{"formula": "WMo5 intermetallic", "sg": "P4/mmm", "xc": "PBEsol", "remark": "doubtful", "DOS near E_F (about ±0.2 eV) [states/eV per atom]": 0.554}
{"formula": "WMo3 intermetallic", "sg": "P2/m", "case": "+1.5% biaxial strain in the (001) plane", "xc": "SevenNet-l3i5 (machine-learned potential)", "E_strain [meV/atom]": 5.112, "average in-plane normal stress (+ tensile, − compressive) [GPa]": 3.368}